Ge vacancy near the interface between SiO2 and relaxed Si0.25Ge0.75(001), 6.1 Å into the Si0.25Ge0.75 from interface 2, at a site bonded to 3 Ge + 1 Si | r²SCAN (remark: one site in one model; one charge is only metastable; the same calculation in HSE06 missed its lab check) | ε(-3/-4) − E_VBM, Si0.25Ge0.75: 0.88 eV